crystal & space group & case & method & E_f [eV per atom] & lab value \\
\hline
S & C2/c & - & r²SCAN+D4 & 0.1 & S (monoclinic, P21/c): formation enthalpy = 0.3 kJ/mol, or 0.00311 eV/atom (298 K, relative to rhombic S) \\
B₂Fe & P6₃/mmc & - & r2SCAN meta-GGA & -0.1 & - \\
GaSnTi & I4/mmm & - & r2SCAN meta-GGA & -0.3 & - \\
HfNSc₂ & R3̄m & - & r2SCAN meta-GGA & -1.0 & - \\
CuGa₂N₅Si₂ & P2₁ & - & r2SCAN meta-GGA & -0.8 & - \\
Si₇Y₄ & C2 & non-spin-polarized & r2SCAN meta-GGA & -0.7 & - \\
Au₂SbV & I4/mmm & - & r²SCAN+rVV10 & 0.1 & - \\
Al₃As₂CuSe₂ & P4̄m2 & - & r2SCAN meta-GGA & -0.7 & - \\
O₁₀P₄ & R3 & - & r2SCAN meta-GGA & -2.1 & O10P4 (hexagonal, R3c): formation enthalpy = -2984 kJ/mol (single crystal, 298.15 K, relative to white phosphorus) \\
GaP₃Y₂ & P3m1 & - & r²SCAN+rVV10 & -1.4 & - \\
AgAuCuNaS₂ & I4̄m2 & - & HSE06 hybrid DFT & -0.5 & - \\
InMo₃N₅ & P31m & - & r2SCAN meta-GGA & -0.4 & - \\